Simulation summary

compound; system; theory; remark; e33 [C/m²]; e31 [C/m²]; e32 [C/m²]; e15 [C/m²]; e24 [C/m²]
vacancy-compensated Sc-doped Pca2₁ ZrO2, Sc on 6.25% of cation sites and vacancies on 1.56% of O sites; (111) thin film under -1% epitaxial strain, equal biaxial, one Zr30Sc2O63 SQS supercell, single-domain, Cartesian 1 along the longest lattice vector of the polar cell, 3 along +P with fluorite as the zero of polarization; r²SCAN+rVV10; not checked against measurements; -1.56; -1.08; -1.76; -0.15; 0.73